[r2SCAN ΔSCF on r2SCAN+rVV10 geometries] H-covered Ge(100)-p(2×1) with all dimers doubly occupied (one H per dimer Ge), surface Ge atom (bonded to 3 Ge, and to Cl of the adsorbate; 0.1 Å below the adsorbate-free surface's top heavy atom) beside the adsorbed product of the step Ge-H* + BCl3 → Ge-Cl* + BHCl2, surface concentration Γ = 0.78 nm⁻² (remark: a 3p hole stands in for the 3d one; the product may have lower forms): binding energy Eb of the germanium 3d5/2 level with respect to the vacuum level of the surface without adsorbates (calibrated to one measured line) = 34.25 eV, ΔBE(Ge 3d5/2) vs. the substrate peak = 0.59 eV, Ge 3d5/2 initial-state shift vs. the substrate line = 0.39 eV, Ge 3d5/2 core-level shift from the substrate line (final-state part only) = 0.20 eV